[HISS] near-interfacial V_O with a neighboring 2 O → 2 N substitution in the a-SiO2/a-InGaZnO4 stack (model 2), in the amorphous InGaZnO4, 0.5 Å away from interface 2 (remark: one site in one model; involves a charge at which two N have bonded as N2 or its anion; the defect moves or rebonds away from this site; includes a wider rearrangement of the stack; an unsure charge correction; the same calculation in HSE06 missed its lab check): E(+5/0) − E_V, with E_V of amorphous InGaZnO4 = 2.32 eV
[r2SCAN] O_i near the a-Al2O3/a-InGaZnO4 interface, depth 0.5 Å in amorphous InGaZnO4 measured from interface 2, bonds to 1 O and 1 Zn in the +2 charge state and to 1 Al, 2 In and 1 Zn in the -2 state (remark: one site in one model; a metastable level in HSE06; the glass itself may hold the carrier; not converged with the cell's size; its depth differs with its charge; the same calculation in HSE06 missed its lab check): E(0/-1) − E_V, with E_V of amorphous InGaZnO4 = 0.79 eV